Calculated properties

Task: estimate the r²SCAN+rVV10 result for Hf$_{0.5}$Zr$_{0.5}$O$_2$:Gd (Pca2₁, 6.25% cation-site substitution, 1.56% of O sites vacant for charge balance) ((111) film at -2% biaxial strain, one quasi-random Hf15Zr15Gd2O63 cell).
Answer: effective number of nearest neighbors of O 3.4 and average bond distance of O to its bonded neighbors 2.127 angstrom

Q: What does r²SCAN+rVV10 give for Hf$_{0.5}$Zr$_{0.5}$O$_2$:Al (Pca2₁, 6.25% cation-site substitution, 1.56% of O sites vacant for charge balance) (clamped to the polar phase's (111) plane at +3% biaxial strain, in its own lowest orientation, one quasi-random Hf15Zr15Al2O63 cell) (remark: the best-oriented polar phase is strongly distorted)?
A: The effective number of nearest neighbors of O is 3.2 and the average bond distance of O to its bonded neighbors is 2.118 angstrom.

Task: estimate the r²SCAN+rVV10 result for monoclinic (P21/c) Hf0.5Zr0.5O2 with Mg on 3.12% of the cation sites, compensating vacancies on 1.56% of the O sites and uncompensated vacancies on 3.12% of the O sites (stress-free, one quasi-random Zr16Hf15MgO61 cell).
Answer: effective number of nearest neighbors of O 3.4 and average bond distance of O to its bonded neighbors 2.130 angstrom

Task: estimate the r²SCAN+rVV10 result for tetragonal (P42/nmc) Hf0.5Zr0.5O2 with Ce on 12.5% of the cation sites (stress-free, one quasi-random Hf14Zr14Ce4O64 cell).
Answer: effective number of nearest neighbors of O 3.4 and average bond distance of O to its bonded neighbors 2.169 angstrom

Q: What does r²SCAN+rVV10 give for Si-substituted Hf$_{0.5}$Zr$_{0.5}$O$_2$ with the tetragonal P42/nmc structure and an Si cation fraction of 6.25% (clamped to the polar phase's (001) plane at +2% biaxial strain, in its own lowest orientation, one quasi-random Hf15Zr15Si2O64 cell) (remark: the tetragonal cell is distorted, and is tetragonal only on average)?
A: The effective number of nearest neighbors of O is 2.9 and the average bond distance of O to its bonded neighbors is 2.071 angstrom.

Task: estimate the r²SCAN+rVV10 result for Hf$_{0.5}$Zr$_{0.5}$O$_2$ (polar orthorhombic, No. 29) doped with Y on 6.25% of cation sites and F on 3.12% of anion sites (stress-free, one quasi-random Hf15Zr15Y2O62F2 cell).
Answer: effective number of nearest neighbors of O 3.4, average bond distance of O to its bonded neighbors 2.142 angstrom, effective number of nearest neighbors of F 3.0 and average bond distance of F to its bonded neighbors 2.212 angstrom

Q: What does r²SCAN+rVV10 give for monoclinic P21/c Hf$_{0.5}$Zr$_{0.5}$O$_2$ with 18.8% cation-site Eu doping and 4.69% of O sites vacant for charge compensation (stress-free, one quasi-random Hf13Zr13Eu6O61 cell)?
A: The effective number of nearest neighbors of O is 3.3 and the average bond distance of O to its bonded neighbors is 2.149 angstrom.

Q: What does r²SCAN+rVV10 give for ZrO$_2$:(Sr,W) in the polar Pca2₁ phase, on 3.12% and 3.12% of cation sites respectively (stress-free, one quasi-random Zr30SrWO64 cell)?
A: The effective number of nearest neighbors of O is 3.3 and the average bond distance of O to its bonded neighbors is 2.135 angstrom.